Simulation summary

| formula | space group | system | theory | remark | surface formation energy [J/m2] |
|---|---|---|---|---|---|
| cubic LiYSn | F-43m, no. 216 | (1 1 1) slab, another cut | PBE | - | 1.23 |
| tetragonal BaIrGa | P4/nmm, no. 129 | (0 0 1) slab | r2SCAN+rVV10 | - | 0.26 |
| hexagonal CsIrGe | P63/mmc, no. 194 | (0001) slab | r2SCAN | - | 0.35 |
| B2 PdBe | - | (1 0 0) slab | PBE | - | 1.75 |
| Ti2HgN | P63/mmc | (10-13) surface | r2SCAN | - | 1.82 |
| orthorhombic NaGaCl2 | Cmcm, no. 63 | (1 1 0) slab | r2SCAN+rVV10 | perhaps lowered by a distortion | 0.22 |
| tetragonal LiBaIr | P4/nmm, no. 129 | (1 0 1) slab | r2SCAN+rVV10 | - | 0.55 |
| orthorhombic Rh2Si | Pnma, no. 62 | (0 0 1) slab | r2SCAN | - | 2.25 |
| CuBS2 | I-42d | (102) surface | r2SCAN | - | 0.46 |
| cubic LuIn3 | Pm-3m, no. 221 | (1 1 0) slab | PBE | - | 0.74 |
| Yb3SiO | Pnma | (010) surface | r2SCAN+rVV10 | - | 1.12 |
| cubic LiAl | Pm-3m, no. 221 | (2 1 0) slab | r2SCAN+rVV10 | - | 0.94 |
| tetragonal Zr2Au | I4/mmm, no. 139 | (0 0 1) slab | r2SCAN+rVV10 | - | 1.78 |
| orthorhombic Ba2NiP | Amm2, no. 38 | (1 0 2) slab, no spin | r2SCAN | - | 0.52 |
| Bi2O3 | P-3m1 | (01-12) surface | r2SCAN+rVV10 | - | 0.44 |
| cubic AcIr | Pm-3m, no. 221 | (2 1 1) slab | PBE | - | 0.76 |
| CdI2-type MgI2 | P-3m1 | (0001) surface | r2SCAN+rVV10 | - | 0.10 |
| CsAu3Ga2Sb2 | P-4m2 | (001) surface, another cut | r2SCAN+rVV10 | - | 0.47 |
| cubic LuYPd2 | Fm-3m, no. 225 | (1 1 1) slab | r2SCAN | - | 1.30 |
| cubic TiNb | Pm-3m, no. 221 | (1 0 0) slab | r2SCAN | - | 1.98 |
| tetragonal KNiIn4 | P4/nbm, no. 125 | (0 0 1) slab, no spin | r2SCAN | - | 0.34 |
| tetragonal CsPt4P | P4/mmm, no. 123 | (0 0 1) slab, another cut | r2SCAN | - | 0.78 |
| cubic MgNi3B | Pm-3m, no. 221 | (1 0 0) slab, no spin | r2SCAN | - | 1.81 |
| orthorhombic KP4N7 | Pmn21, no. 31 | (1 1 1) slab | r2SCAN | may be polar | 1.50 |
| Ga2O3 | P-3m1 | (01-11) surface | r2SCAN+rVV10 | perhaps lowered by a distortion | 0.47 |
| CsPa2As3 | P-3m1 | (0001) surface, another cut | PBE | - | 0.61 |
| trigonal SrCd2I6 | P-31m, no. 162 | (10-10) slab | r2SCAN+rVV10 | - | 0.18 |
| tetragonal BaRu4B4 | P42/n, no. 86 | (1 1 0) slab, another cut | r2SCAN | - | 1.55 |
| tetragonal LaSb2 | I4/mmm, no. 139 | (1 1 2) slab | r2SCAN+rVV10 | - | 0.66 |
| tetragonal CsLiIr4B4 | P4/mmm, no. 123 | (0 0 1) slab | PBE | - | 0.21 |
| trigonal PbBr2 | P-3m1, no. 164 | (01-13) slab | r2SCAN+rVV10 | - | 0.18 |
| Cs2NiCuAs2 | Pmc21 | (010) surface, another cut | r2SCAN | - | 0.23 |